Simulation summary

Task: estimate the r2SCAN on HSE06 geometries result for interstitial N in bixbyite In2O3 (Ia-3) (charge +1, spin 1, about C1 symmetry, nucleus: In with 6 O at 2.09 to 2.36 Å and 1 N at 2.33 Å, 2.33 Å from the atom with the most spin) (remark: the isotropic part lacks core polarization).
Answer: ¹¹⁵In isotropic hyperfine constant -31.1 MHz and ¹¹⁵In anisotropic HF coupling A_aniso (A∥ = A_iso + 2A_aniso) 3.37 MHz

Task: estimate the DD-PBE0 on HSE06 geometries result for the Si-Zn pair (Si_Ga–Zn_Ga) in IGZO (InGaZnO4) (P2/m, No. 10) (Ga and Zn ordered in rows, charge +1, spin 1/2, about C1 symmetry, nucleus: In with 6 O at 2.16 to 2.23 Å, 4.63 Å from the atom with the most spin) (remark: the isotropic part lacks core polarization).
Answer: ¹¹⁵In isotropic hyperfine constant -16.2 MHz and ¹¹⁵In anisotropic HF coupling A_aniso (A∥ = A_iso + 2A_aniso) 0.42 MHz